orthorhombic HfBaTe₃ (Pnma), (100) surface plane, t_film = 8.0 Å by PBE0@PBE => ionization energy 6.2 eV
monoclinic BiSbTe₃ (C2/m), 2D sheet, 1 monolayer by PBE+D3(BJ) => ionization energy 5.1 eV
trigonal AlIn₂P₂As (P3m1), (112̄0) surface plane, t_film = 4.2 Å by LDA => ionization energy 5.7 eV
ilmenite cadmium metastannate (R3̄), (112̄0) surface plane, t_film = 5.5 Å by PBEsol => ionization energy 6.7 eV
AgThPO, film with its surfaces parallel to the (100) planes, film thickness ~8 Å, plane indexed on the ordered lattice by r2SCAN+SOC => ionization energy 3.3 eV
LiZrSiP (P4/nmm), (100) surface, 3.5 Å film by LDA => ionization energy 4.0 eV
trigonal AlIn₂As₃ (P3m1), (112̄0) surface plane, t_film = 6.4 Å by PBE => ionization energy 5.1 eV
BiSb₃Te₆, 2D sheet by PBEsol+D3(BJ) => ionization energy 5.1 eV